First-principles data

N_O in amorphous In-Ga-Zn-O (In:Ga:Zn = 4:1:1), charge +1, as N bonded to an O, with O bonded to In at 2.20 Å, In at 2.43 Å, and N bonded to In at 2.15 Å, In at 2.20 Å, In at 2.21 Å | r2SCAN (remark: a learned potential made the glass) | O-N bond length: 1.473 Å | highest harmonic wavenumber of the defect's atoms, with the host held: 802 cm-1 | Bader charge of that O: -0.86 e | Bader charge of that N: -0.83 e
reaction Mo(C6H6)* → Mo* + C6H6* on Mo/N-terminated β-Mo2N(001) | rev-vdW-DF2 (remark: this method puts whole depositions too far uphill) | reaction energy (each species adsorbed separately): -0.17 eV
amorphous In-Ga-Zn-O (In:Ga:Zn = 2:2:1), O atom (bonded to 3 In and 1 Zn; 3.46 Å from the defect) at interstitial H (charge -1; as a hydroxyl; nearest metals Zn at 2.3 Å, Zn at 2.4 Å, Ga at 2.7 Å, Zn at 2.7 Å and Ga at 2.7 Å) | LAK on r²SCAN geometries (remark: such values missed their lab check; a learned potential made the glass; the structure isn't a minimum in HSE06; metals trap two of the electrons, and in HSE06 such forms are almost never as stable as charge +1) | quadrupole coupling C_Q of ¹⁷O: -3.13 MHz
bare NiAl (110) substrate, Cl atom (bonded to Al) of intact adsorbed AlCl3, coverage 1.08 per nm² | RPBE ΔSCF on r²SCAN+rVV10 geometries (remark: its lab check passed, but had no case like this) | core-level Cl 2p3/2 binding energy (from the Fermi level, calibrated to one measured line): 198.55 eV
underdense amorphous InGaZnO<sub>4</sub> of density 5.24 g/cm³, O atom (bonded to 2 In, 1 Ga and 1 Zn; to 2 In and 1 Zn without the defect; 3.40 Å from the defect) at an O vacancy (charge +2; the missing O was bonded to 1 In, 1 Ga and 1 Zn; nearest metals Zn at 2.2 Å, Ga at 3.0 Å, Zn at 3.4 Å, In at 3.4 Å and Zn at 3.4 Å) | HSE06 on r²SCAN geometries (remark: such values missed their lab check; a learned potential made the glass; the structure isn't a minimum in HSE06; includes a lasting rearrangement of the glass) | quadrupole coupling C_Q of ¹⁷O: 5.92 MHz
NbF<sub>5</sub> on the Si-terminated (10-12) surface of NbSi<sub>2</sub> | optB88-vdW//rev-vdW-DF2 (remark: the same calculation in rev-vdW-DF2 missed its lab check on binding energies) | harmonic free energy of adsorption at 10 Pa (200 °C): 0.57 eV | harmonic free energy of adsorption at 10 Pa (300 °C): 0.84 eV | harmonic free energy of adsorption at 10 Pa (400 °C): 1.11 eV
gas-phase reaction NbO(OtBu)3 → NbO(OH)(OtBu)2 + Me2C=CH2 | PBE0-D3(BJ) | magnitude of the transition state's imaginary frequency: 968 cm-1 | C-H distance in the transition state (breaking bond): 1.194 Å | O-C distance in the transition state (breaking bond): 2.407 Å | O-H distance in the transition state (forming bond): 1.562 Å
hcp Cs, r2SCAN structure | PBEsol + Boltzmann transport with a constant relaxation time (remark: the same calculation in r2SCAN missed its lab check on Hall coefficients for a constant mean free path) | ordinary weak-field Hall coefficient at 295 K (negative if electron-like) (field along a): -7.48 ×10⁻¹⁰ m³/C | ordinary weak-field Hall coefficient at 295 K (negative if electron-like) (field along c): -6.25 ×10⁻¹⁰ m³/C | ordinary weak-field Hall coefficient at 295 K (negative if electron-like) (averaged over directions): -7.07 ×10⁻¹⁰ m³/C